formula & space group & case & functional & remark & result & measured \\
\hline
Hg1 Mg2 S3 & Fdd2 & - & DFT-r2SCAN & - & calculated largest spacing between adjacent energy levels near the Fermi level 2.197 eV; calculated E$_{gap}$ (HOMO-LUMO) 2.197 eV & - \\
Cu2InAlS3Se & P1 & - & DFT-HSE06 & - & calculated largest spacing between adjacent energy levels near the Fermi level 1.893 eV; calculated E$_{gap}$ (HOMO-LUMO) 1.893 eV & - \\
CdI2-type silicon disulfide & - & substitutional vanadium impurity at the Si site, sublattice concentration 1/9 & vdW-DF-cx & doubtful & calculated largest spacing between adjacent energy levels near the Fermi level 0.361 eV & - \\
Ag1 S2 & P2/c & - & DFT-r2SCAN & - & calculated largest spacing between adjacent energy levels near the Fermi level 1.020 eV; calculated E$_{gap}$ (HOMO-LUMO) 0.000 eV & - \\
silicon diselenide & P2$_1$/c & substitutional Rh impurity at the Si site (site 2 of 2), sublattice concentration 1/8 & HSE06+D3(BJ) & - & calculated largest spacing between adjacent energy levels near the Fermi level 0.609 eV; calculated E$_{gap}$ (HOMO-LUMO) 0.000 eV & undoped SiSe2 (phase not stated): band gap 2.4 eV \\
akimotoite (MgSiO3) & R-3 & Ir substituting for Mg, 1 in 14 & BLYP & - & calculated largest spacing between adjacent energy levels near the Fermi level 1.958 eV; calculated E$_{gap}$ (HOMO-LUMO) 0.000 eV & undoped MgSiO3 (enstatite, Pbca): band gap 8.8 eV (300 K, normal-incidence specular reflectance) \\
In2AlPAs2 & I-4m2 & Te substituting for As, 10% Te & DFT-PBEsol & - & calculated largest spacing between adjacent energy levels near the Fermi level 0.508 eV; calculated E$_{gap}$ (HOMO-LUMO) 0.000 eV & - \\
LiOsCl6 & C2/m & - & r²SCAN+rVV10 & - & calculated largest spacing between adjacent energy levels near the Fermi level 0.917 eV; calculated E$_{gap}$ (HOMO-LUMO) 0.917 eV & - \\